First-principles data

the molybdenum film growth reaction MoO2Cl2(g) + 3 CH3OH(g) → Mo(s) + 3 HCHO(g) + 2 HCl(g) + 2 H2O(g) was studied in rev-vdW-DF2 (remark: this method missed its lab check, putting depositions too far uphill), where its electronic reaction energy ΔEr equals 4.00 eV, its reaction free energy at 200 °C with each gas at 1 bar equals 1.64 eV, its reaction free energy at 300 °C with each gas at 1 bar equals 1.24 eV and its reaction free energy at 400 °C with each gas at 1 bar equals 0.84 eV.